DFT results

compound  case  theory  remark  result
P-421c Pd4Se(001) on Pm-3m YAg(110)  -  r²SCAN+rVV10  -  work of separation 3.75 J/m²; shortest distance across 2.57 Å; contact potential 1.38 eV
WSi2(110)/Si(001) contact with Se dopant atoms on interfacial Si sites  1.12×10¹⁴ atoms/cm²  HSE06  an idealized interface; the same calculation in r2SCAN failed its lab check  energy relative to the main interface site (in place of Si, in the interior of Si) 2.02 eV; energy relative to the main interface site (in place of Si, in the third atomic layer of Si) 0.51 eV; energy relative to the main interface site (in place of Si, in the first atomic layer of Si) 0.00 eV; energy relative to the main interface site (in place of Si, in the interior of WSi2) 2.80 eV